Calculated properties

Crystal & Functional & Intrinsic resistivity at 300 K [μΩ·cm] & expt. \\
\hline
Ti2CGe MAX phase & r2SCAN & 18.6 & resistivity = 30 μΩ cm (211 MAX phase, 300 K) \\